Computed values

| crystal | case | functional | Co impurity moment [μ_B] |
|---|---|---|---|
| Co at the Σ5 CSL twist boundary on the (001) plane of fcc Cu | on Cu sites, solute coverage 3.13 atoms/nm² | LDA | 1.37 |